Calculated properties

* triclinic Ge<sub>5</sub>Si<sub>7</sub> (P1), neutral Ge vacancy (site 5 of 5), cell size N<sub>atoms</sub> = 24: PBEsol average outward displacement of the defect's nearest neighbors -0.189 angstrom, maximum host-atom displacement 0.602 angstrom
* GeO (P4/nmm), neutral Ge vacancy, 32-atom cell: r2SCAN+rVV10 average outward displacement of the defect's nearest neighbors 0.166 angstrom, maximum host-atom displacement 0.167 angstrom
* tetragonal LuNi<sub>2</sub>B<sub>2</sub>C (I4/mmm), neutral B vacancy, cell size N<sub>atoms</sub> = 30: LDA average outward displacement of the defect's nearest neighbors -0.236 angstrom, maximum host-atom displacement 0.236 angstrom
* hexagonal HfZr<sub>3</sub> (P-6m2), neutral Zr-on-Hf antisite, cell size N<sub>atoms</sub> = 36: PBEsol average outward displacement of the defect's nearest neighbors 0.010 angstrom, maximum host-atom displacement 0.011 angstrom
* MoPtNi (Imm2), neutral Mo-on-Ni antisite, 27-atom cell: PBEsol average outward displacement of the defect's nearest neighbors 0.016 angstrom, maximum host-atom displacement 0.047 angstrom
* tetragonal Cu<sub>2</sub>CdTiS<sub>4</sub> (I-42m), neutral Ti vacancy, cell size N<sub>atoms</sub> = 32: PBEsol average outward displacement of the defect's nearest neighbors -0.139 angstrom, maximum host-atom displacement 0.215 angstrom
* orthorhombic Co<sub>3</sub>Ni<sub>3</sub>P<sub>4</sub> (Pmm2), neutral P vacancy (next to 4 Co and 3 Ni), cell size N<sub>atoms</sub> = 30: PBE average outward displacement of the defect's nearest neighbors 0.077 angstrom, maximum host-atom displacement 0.242 angstrom
* orthorhombic FeCoB<sub>2</sub> (Pmn2<sub>1</sub>), neutral Fe vacancy, cell size N<sub>atoms</sub> = 32: PBEsol average outward displacement of the defect's nearest neighbors -0.028 angstrom, maximum host-atom displacement 0.096 angstrom
* CdHgSSe (P3m1), neutral Hg vacancy, 36-atom cell: LDA average outward displacement of the defect's nearest neighbors -0.304 angstrom, maximum host-atom displacement 0.361 angstrom
* CeMn2Ge2 (I4/mmm), neutral Ge vacancy, 25-atom cell: PBEsol average outward displacement of the defect's nearest neighbors -0.076 angstrom, maximum host-atom displacement 0.085 angstrom
* rhombohedral Zn<sub>2</sub>Ga<sub>3</sub>AlO<sub>8</sub> (R-3m), neutral O vacancy (next to 3 Ga and 1 Zn), cell size N<sub>atoms</sub> = 28: PBEsol average outward displacement of the defect's nearest neighbors -0.109 angstrom, maximum host-atom displacement 0.336 angstrom
* orthorhombic In<sub>2</sub>CdSnO<sub>4</sub> (Pmm2), neutral In-on-Sn antisite, cell size N<sub>atoms</sub> = 32: PBEsol average outward displacement of the defect's nearest neighbors 0.049 angstrom, maximum host-atom displacement 0.061 angstrom
* monoclinic Ge<sub>4</sub>Si (C2/m), neutral Ge vacancy (site 2 of 4), cell size N<sub>atoms</sub> = 30: PBE average outward displacement of the defect's nearest neighbors -0.397 angstrom, maximum host-atom displacement 0.478 angstrom
* Ga3PAsSb (Imm2), neutral P-on-Sb antisite, 30-atom cell: PBEsol average outward displacement of the defect's nearest neighbors -0.200 angstrom, maximum host-atom displacement 0.210 angstrom
* dhcp Pd (P6<sub>3</sub>/mmc), neutral single vacancy (site 2 of 2), cell size N<sub>atoms</sub> = 36: r²SCAN average outward displacement of the defect's nearest neighbors -0.051 angstrom, maximum host-atom displacement 0.054 angstrom
* Ga2Al5 (R-3m), neutral Ga vacancy, 28-atom cell: PBE average outward displacement of the defect's nearest neighbors -0.035 angstrom, maximum host-atom displacement 0.072 angstrom
* orthorhombic Si<sub>2</sub>CN<sub>4</sub> (Aea2), neutral Si vacancy, cell size N<sub>atoms</sub> = 28: PBEsol average outward displacement of the defect's nearest neighbors 0.200 angstrom, maximum host-atom displacement 1.164 angstrom
* tetragonal IrCoCuAl<sub>3</sub> (P4mm), neutral Cu vacancy, cell size N<sub>atoms</sub> = 24: r²SCAN average outward displacement of the defect's nearest neighbors -0.030 angstrom, maximum host-atom displacement 0.069 angstrom
* monoclinic Y<sub>2</sub>Sc<sub>3</sub>AlN<sub>6</sub> (Cm), neutral N vacancy (next to 1 Sc and 4 Y), cell size N<sub>atoms</sub> = 36: PBEsol average outward displacement of the defect's nearest neighbors 0.054 angstrom, maximum host-atom displacement 0.152 angstrom
* rhombohedral HfSiC<sub>2</sub> (R3m), neutral Hf-on-Si antisite, biaxial ε<sub>∥</sub> = +2.25%, (0001) plane in the ordered lattice's basis, cell size 28 atoms: PBE average outward displacement of the defect's nearest neighbors 0.200 angstrom, maximum host-atom displacement 0.213 angstrom
* rhombohedral ZrAg (R-3m), neutral Ag-on-Zr antisite, cell size N<sub>atoms</sub> = 32: r²SCAN average outward displacement of the defect's nearest neighbors 0.003 angstrom, maximum host-atom displacement 0.069 angstrom
* monoclinic SnSi<sub>5</sub> (P2/m), neutral Sn-on-Si antisite (site 2 of 5), cell size N<sub>atoms</sub> = 24: PBE average outward displacement of the defect's nearest neighbors 0.184 angstrom, maximum host-atom displacement 0.217 angstrom
* orthorhombic CuSn<sub>3</sub>O<sub>4</sub> (Pmm2), neutral O vacancy (next to 2 Cu and 2 Sn), cell size N<sub>atoms</sub> = 32: PBE+D3(BJ) average outward displacement of the defect's nearest neighbors -0.045 angstrom, maximum host-atom displacement 0.143 angstrom
* trigonal ZrSSe (P3m1), neutral S vacancy, cell size N<sub>atoms</sub> = 27: rev-vdW-DF2 average outward displacement of the defect's nearest neighbors 0.325 angstrom, maximum host-atom displacement 0.327 angstrom
* cubic Sc<sub>4</sub>Ir<sub>7</sub>Si<sub>6</sub> (Im-3m), neutral Sc vacancy, cell size N<sub>atoms</sub> = 34: r²SCAN average outward displacement of the defect's nearest neighbors -0.051 angstrom, maximum host-atom displacement 0.094 angstrom
* tetragonal ScAlN<sub>2</sub> (P4/mmm), neutral Al vacancy, cell size N<sub>atoms</sub> = 32: r²SCAN average outward displacement of the defect's nearest neighbors 0.224 angstrom, maximum host-atom displacement 0.248 angstrom
* tetragonal MoWO<sub>6</sub> (P4mm), neutral Mo vacancy, cell size N<sub>atoms</sub> = 32: PBE (remark: doubtful: the result may have an error that comes from the set-up or the analysis) average outward displacement of the defect's nearest neighbors -0.395 angstrom
* hexagonal MgBC (P-6m2), neutral B vacancy, cell size N<sub>atoms</sub> = 36: PBEsol average outward displacement of the defect's nearest neighbors 0.192 angstrom, maximum host-atom displacement 0.281 angstrom
* orthorhombic SbSeBr (Pnma), neutral Sb vacancy, cell size N<sub>atoms</sub> = 24: PBE+D3(BJ) average outward displacement of the defect's nearest neighbors -0.323 angstrom, maximum host-atom displacement 1.941 angstrom
* orthorhombic Zr<sub>3</sub>HfO<sub>8</sub> (Pmm2), neutral Zr vacancy (site 1 of 2), cell size N<sub>atoms</sub> = 24: r²SCAN average outward displacement of the defect's nearest neighbors 0.212 angstrom, maximum host-atom displacement 0.277 angstrom
* rhombohedral Sc<sub>2</sub>GaAlO<sub>6</sub> (R3), neutral Al vacancy, cell size N<sub>atoms</sub> = 40: PBEsol average outward displacement of the defect's nearest neighbors 0.231 angstrom, maximum host-atom displacement 0.288 angstrom
* orthorhombic LiSr<sub>2</sub>Ge<sub>3</sub> (Pnnm), neutral Sr vacancy (11-fold site), cell size N<sub>atoms</sub> = 48: PBEsol average outward displacement of the defect's nearest neighbors -0.070 angstrom, maximum host-atom displacement 0.160 angstrom